{"compound": "W₂C", "space_group": "P3̄1m", "system": "diffusion of interstitial Ga", "method": "RPBE on r2SCAN geometries", "remark": "not checked against measurements", "migration barrier (within the (001) plane) [eV]": 1.19, "migration barrier (in all three dimensions) [eV]": 2.32, "solution energy at the highest saddle (against bulk Ga) [eV]": 5.99}
{"compound": "diffusion of the interstitial F along the (011) twin boundary in C54 TiSi2", "system": "with a the shortest axis and c the longest", "method": "r2SCAN meta-GGA", "remark": "not checked against measurements", "migration barrier (along [100]) [eV]": 1.32, "migration barrier (along [01-1]) [eV]": 1.21}
{"compound": "MoSi₂", "space_group": "I4/mmm", "system": "diffusion of interstitial Mn", "method": "RPBE on r2SCAN geometries", "remark": "not checked against measurements; a lower path may be missing", "migration barrier (within the (001) plane) [eV]": 2.01}
{"compound": "HfB₂", "space_group": "P6/mmm", "system": "vacancy-assisted W migration, on the Hf sublattice, in a pair with one Hf vacancy", "method": "PBEsol on r2SCAN geometries", "remark": "not checked against measurements; a lower path may be missing; activation energies built on it missed their lab check", "migration barrier (within the (001) plane) [eV]": 7.31, "top of the highest hop in which the guest moves (above the lowest guest-vacancy pair) [eV]": 7.31}
{"compound": "ZrB₂", "space_group": "P6/mmm", "system": "diffusion of interstitial vanadium", "method": "r2SCAN meta-GGA", "remark": "not checked against measurements", "migration barrier (within the (001) plane) [eV]": 1.09, "migration barrier (in all three dimensions) [eV]": 1.22}
{"compound": "NiSi2", "space_group": "Fm-3m", "system": "K migration by the vacancy mechanism, on Si's site, paired with a vacancy of Si", "method": "RPBE on r2SCAN geometries", "remark": "not checked against measurements; activation energies built on it missed their lab check", "migration barrier (in all three dimensions) [eV]": 2.18, "top of the highest hop in which the guest moves (above the lowest guest-vacancy pair) [eV]": 2.18}
{"compound": "TiAl₃", "space_group": "I4/mmm", "system": "vacancy-assisted K migration, on the Al sublattice, in a pair with one Al vacancy", "method": "PBEsol on r2SCAN geometries", "remark": "not checked against measurements; activation energies built on it missed their lab check", "migration barrier (within the (001) plane) [eV]": 1.69, "upper bound on the migration barrier (in all three dimensions) [eV]": 2.28, "top of the highest hop in which the guest moves (above the lowest guest-vacancy pair) [eV]": 1.69}
{"compound": "RuSi", "space_group": "Pm3̄m", "system": "vacancy-assisted Ta migration, on the Ru sublattice, in a pair with one Ru vacancy", "method": "r2SCAN meta-GGA", "remark": "not checked against measurements; an upper bound; activation energies built on it missed their lab check", "migration barrier (in all three dimensions) [eV]": 3.36, "top of the highest hop in which the guest moves (above the lowest guest-vacancy pair) [eV]": 2.53}
{"compound": "NbN", "space_group": "P6̄m2", "system": "vacancy-assisted In migration, on the Nb sublattice, in a pair with one Nb vacancy", "method": "r2SCAN meta-GGA", "remark": "not checked against measurements; activation energies built on it missed their lab check", "migration barrier (within the (001) plane) [eV]": 3.14, "upper bound on the migration barrier (in all three dimensions) [eV]": 3.50, "top of the highest hop in which the guest moves (above the lowest guest-vacancy pair) [eV]": 1.41}
{"compound": "diffusion of the interstitial H along the coincidence interface of Al-terminated θ-CuAl2(001) with Ta-terminated WC-type TaN(0001)", "system": "domain-matched at 3:15 surface unit cells, 15° twist, TaN carrying strains of 0.1% and -3.7%", "method": "r2SCAN meta-GGA", "remark": "this method missed its lab check; an idealized interface", "migration barrier (along [010]) [eV]": 0.67, "migration barrier (along [-100]) [eV]": 0.67, "migration barrier in the easiest direction minus the bulk's [eV]": 0.57, "migration barrier in the easiest direction minus the bulk's, plus the segregation energy [eV]": 0.22}
{"compound": "TiC", "space_group": "Fm3̄m", "system": "diffusion of interstitial W", "method": "optB86b-vdW on r2SCAN geometries", "remark": "not checked against measurements", "migration barrier (in all three dimensions) [eV]": 2.03, "energy of the true interstitial above the lowest form, where it takes a host atom's site [eV]": 1.70}
{"compound": "TaC", "space_group": "Fm3̄m", "system": "vacancy-assisted Na migration, on the Ta sublattice, in a pair with one Ta vacancy", "method": "r2SCAN meta-GGA", "remark": "not checked against measurements; activation energies built on it missed their lab check", "migration barrier (in all three dimensions) [eV]": 5.26, "top of the highest hop in which the guest moves (above the lowest guest-vacancy pair) [eV]": 3.21}
{"compound": "diffusion of the Ta vacancy along the (10-13) twin boundary in WC-type TaN", "method": "r2SCAN meta-GGA", "remark": "not checked against measurements", "migration barrier (along [1-210]) [eV]": 2.41, "migration barrier (along [30-3-2]) [eV]": 3.35, "migration barrier in the easiest direction minus the bulk's [eV]": 0.35, "migration barrier in the easiest direction minus the bulk's, plus the segregation energy [eV]": -0.94}
{"compound": "diffusion of the N vacancy along the Σ11 (113)[1-10] symmetric tilt grain boundary in rock-salt TiN", "method": "RPBE", "remark": "not checked against measurements", "migration barrier (along [1-10]) [eV]": 0.78, "migration barrier (along [33-2]) [eV]": 2.37, "migration barrier in the easiest direction minus the bulk's [eV]": -2.55, "migration barrier in the easiest direction minus the bulk's, plus the segregation energy [eV]": -2.30}
{"compound": "CuAl2", "space_group": "I4/mcm", "system": "Sb migration by the vacancy mechanism, on Al's site, paired with a vacancy of Al", "method": "PBEsol on r2SCAN geometries", "remark": "not checked against measurements; an upper bound; activation energies built on it missed their lab check", "migration barrier (along [001]) [eV]": 0.75, "upper bound on the migration barrier (within the (110) plane) [eV]": 0.76, "upper bound on the migration barrier (in all three dimensions) [eV]": 1.08, "top of the highest hop in which the guest moves (above the lowest guest-vacancy pair) [eV]": 0.71}
{"compound": "ZrN", "space_group": "Fm-3m", "system": "Ge migration by the interstitial mechanism", "method": "r2SCAN meta-GGA", "remark": "not checked against measurements", "migration barrier (in all three dimensions) [eV]": 3.13, "solution energy at the highest saddle (against bulk Ge) [eV]": 11.23}
{"compound": "Nb", "space_group": "Im3̄m", "system": "vacancy-assisted Sb migration, on the Nb sublattice, in a pair with one Nb vacancy", "method": "PBEsol on r2SCAN geometries", "remark": "not checked against measurements", "migration barrier (in all three dimensions) [eV]": 0.83, "top of the highest hop in which the guest moves (above the lowest guest-vacancy pair) [eV]": 0.65, "solute-vacancy binding energy (positive if they attract) [eV]": 0.45}
{"compound": "IrO₂", "space_group": "P4₂/mnm", "system": "vacancy-assisted Ti migration, on the Ir sublattice, in a pair with one Ir vacancy", "method": "RPBE on r2SCAN geometries", "remark": "not checked against measurements; a lower path may be missing; activation energies built on it missed their lab check", "migration barrier (along [001]) [eV]": 4.35, "upper bound on the migration barrier (in all three dimensions) [eV]": 4.35, "top of the highest hop in which the guest moves (above the lowest guest-vacancy pair) [eV]": 2.18}
{"compound": "ZrSiO₄", "space_group": "I4₁/amd", "system": "diffusion of interstitial C, path: the lowest for long-range travel along one line, charge -2", "method": "HSE06 hybrid DFT", "remark": "not checked against measurements", "migration barrier [eV]": 1.75}
{"compound": "diffusion of the pair of substitutional Zn and a vacancy on Ru sites in bulk CsCl-type RuAl", "method": "r2SCAN meta-GGA", "remark": "not checked against measurements", "migration barrier [eV]": 2.31}
{"compound": "MoC", "space_group": "P6̄m2", "system": "vacancy-assisted Si migration, on the C sublattice, in a pair with one C vacancy", "method": "optB86b-vdW on r2SCAN geometries", "remark": "not checked against measurements; activation energies built on it missed their lab check", "migration barrier (within the (001) plane) [eV]": 2.41, "upper bound on the migration barrier (in all three dimensions) [eV]": 5.12, "top of the highest hop in which the guest moves (above the lowest guest-vacancy pair) [eV]": 1.73}
{"compound": "zinc-blende GaP", "system": "diffusion of the S_P-V_P complex, path: the lowest for long-range travel, charge -2", "method": "DFT (PBEsol)", "remark": "not checked against measurements", "migration barrier [eV]": 2.47}
{"compound": "V2AlC", "space_group": "P63/mmc", "system": "Li migration by the interstitial mechanism", "method": "PBEsol on r2SCAN geometries", "remark": "not checked against measurements; a structure wasn't relaxed in its final electronic state", "migration barrier (within the (001) plane) [eV]": 0.71, "upper bound on the migration barrier (in all three dimensions) [eV]": 4.17, "solution energy at the highest saddle (against bulk Li) [eV]": 3.37}
{"compound": "TaB2", "space_group": "P6/mmm", "system": "Fe migration by the vacancy mechanism, on Ta's site, paired with a vacancy of Ta", "method": "optB86b-vdW on r2SCAN geometries", "remark": "not checked against measurements; an upper bound; activation energies built on it missed their lab check", "migration barrier (within the (001) plane) [eV]": 4.71, "upper bound on the migration barrier (in all three dimensions) [eV]": 6.69, "top of the highest hop in which the guest moves (above the lowest guest-vacancy pair) [eV]": 1.72}